First-principles data

Sc2V4Ga3N3 (space group C2/c) by r2SCAN => net magnetization 0.00 μB per atom
Fr2RbAsI6 (space group Fm-3m) by HSE06 => calculated min. direct gap 3.07 eV, calculated band gap including spin-orbit coupling 2.82 eV, calculated smallest same-k valence-to-conduction gap with SOC 2.82 eV
rhombohedral La₂Ir₇ (space group R3̄m) by r2SCAN => reflectivity for light of wavelength 450 nm 59 %, reflectivity for light of wavelength 550 nm 65 %, reflectivity for light of wavelength 633 nm 65 %, reflectivity for light of wavelength 650 nm 65 %
Ba2SrAu6 (space group P6/mmm) by r2SCAN => wavelength of the dip in reflectivity 420 nm, reflectivity at the dip 29 %